At the r²SCAN level, Au incorporated on the Zn sublattice (AuZn) in zinc selenide (ZnSe) (lowest-energy structure taken separately for each charge) (remark: not checked against measurements) shows a defect relaxation volume in charge state +1 at E_F = E_VBM of 7.1 Å³, a relaxation volume in charge state +1 with the Fermi level at the conduction band minimum of 17.6 Å³, a minimum dE_f/dε over defect orientations for biaxial tensile strain in the (001) plane, q = +1, E_F at the VBM of -52 meV/%, an upper bound over defect orientations of the formation energy change per unit tensile biaxial strain in the (001) plane, charge +1, Fermi level at VBM of -10 meV/%, a strain derivative of the defect formation energy for uniaxial stress along [110] (tensile strain positive), charge state +1, E_F at the VBM, minimum over defect orientations of -53 meV/% and a maximum strain derivative of the defect formation energy over orientations, uniaxial tension along [110], charge state +1, Fermi level at the VBM of 1 meV/%.